Calculated properties

compound, symmetry, functional, computed energy gap [eV]
hexagonal Rh1 Y1, P63/mmc, PBEsol, 0.00
cubic Al1 Mo6 Rh1, Pm-3, r2SCAN+SOC, 0.00